Q: What does r2SCAN+rVV10 give for Sc7Pb2N6 [P63/mmc]?
A: The ρ is 6.37 g cm⁻³, the E_compound − E_competing phases is 48 meV atom⁻¹, the cohesive energy of the solid is 6.13 eV/atom and the DOS at the Fermi level is 0.33 per eV per atom.

Task: estimate the r2SCAN meta-GGA result for AcVO4 [P21/c].
Answer: ρ 6.34 g cm⁻³, E_compound − E_competing phases -266 meV atom⁻¹ and cohesive energy of the solid 6.56 eV/atom

Q: What does r2SCAN meta-GGA give for Zr2Ti3N6 [C2/m]?
A: The ρ is 5.55 g cm⁻³, the cohesive energy of the solid is 6.71 eV/atom and the DOS at the Fermi level is 0.212 per eV per atom.

Task: estimate the r2SCAN meta-GGA result for cubic trizinc dinitride.
Answer: ρ 6.49 g cm⁻³, E_compound − E_competing phases -23 meV atom⁻¹ and cohesive energy of the solid 2.83 eV/atom
As measured, it has a density of 6.22 g/cm³ (cubic D5_3 type).